First-principles data

HSEsol run on N1 Ta2 (P-31m, #162) finished: density of states within about 0.4 eV of the Fermi level = 0.274 states/eV per atom
DFT-r2SCAN run on Al1 Ca6 Zn1(100) surface (I4/mmm, #139), 5.3 Å film (remark: doubtful) finished: density of states within about 0.2 eV of the Fermi level = 0.821 states/eV per atom